Calculated properties

PET-OMat-S (machine-learned potential) gives orthorhombic MoWCl6Br2 (Imm2) (remark: doubtful: it includes the strain energy of another functional's geometry) an enthalpy of mixing ΔH_mix from the Immm end members WCl3Br and MoCl3Br of -5.362 meV/atom.